Computed values

- MgYNiCu (space group F-43m), (110) surface, 9.2 Å film: LDA (remark: doubtful: it includes the strain energy of another functional's geometry) surface energy γ 1.51 J/m^2
- AgCu4Ti3 (space group Pmm2, no. 25), neutral antisite Cu on the Ag sublattice, 32-site supercell: HSE06 electronic DOS in a window of about ±0.4 eV centered on the Fermi energy 0.552 states/eV per atom
- Ba2O5Sc2 (space group Pbam, no. 55), Sr-on-Ba substitution, 1 out of 8: r2SCAN ΔE_sub -0.01 eV
- Ca4CuSe5 (space group Immm): HSE06 electronic DOS in a window of about ±0.4 eV centered on the Fermi energy 0.275 states/eV per atom
- AuTi4Zn (space group P4/mmm, no. 123), (110) surface, 4.2 Å thin film: r2SCAN average nearest-neighbor distance 2.648 Å, slab thickness d between the centres of the outermost atoms 3.275 Å, minimum nearest-neighbour distance 2.619 Å
- Sc8Te (space group P-62m), neutral Sc vacancy (13-fold site), 27-atom cell, Te-rich: r2SCAN+SOC (remark: doubtful: it includes the strain energy of another functional's geometry) defect formation enthalpy ΔHf 2.16 eV
- AgCa2IO6 (space group R3, no. 146), neutral I self-interstitial, 30-site supercell: PBEsol largest displacement magnitude among host-lattice atoms 1.516 Å
- S3SeSnTa (space group P3m1, no. 156): HSE06+D3(BJ) (remark: doubtful) electronic DOS in a window of about ±0.4 eV centered on the Fermi energy 0.236 states/eV per atom
- MnCoTe2 (space group P-4m2), sheet, 2 layers: LDA (remark: doubtful) calculated band-gap energy 0.00 eV
- Ti3Se4 (space group P63/m), Ga substituting for Ti, 16.7% Ga: MS1 electronic DOS in a window of about ±0.4 eV centered on the Fermi energy 0.565 states/eV per atom
- GeLaRh (space group C2/m, no. 12): PET-OMat-S (machine-learned potential) lowest zone-centre optic mode frequency (negative when imaginary) 65.27 cm^-1
- Ag6Ca2Zn (space group P-3m1, no. 164), (10-10) surface, 10.1 Å thin film: r2SCAN average nearest-neighbor distance 2.741 Å, slab thickness d between the centres of the outermost atoms 8.507 Å, minimum nearest-neighbour distance 2.574 Å
- ZrTiCu (space group P4/nmm), V substituting for Ti, 1 in 8: HSE06 ΔE_sub 0.70 eV
- Cu8PdSc3 (space group P3m1, no. 156), neutral antisite Pd on the Sc sublattice (next to 12 Cu and 4 Sc), 36-atom cell, chemical potentials of the pure elements: PET-MAD-S 1.6 (machine-learned potential) defect formation enthalpy ΔHf -0.52 eV
- Cu2Sb-type MnAlGe (space group P4/nmm): r2SCAN lattice constant a 3.858 Å, cell parameter along the c axis 5.979 Å; vs experimental value: a = 3.914, c = 5.933 Å (Cu2Sb type)
- LaSc5Zn4 (space group P4/mmm, no. 123), (101) surface, 9.8 Å thin film: r2SCAN+SOC work function 3.54 eV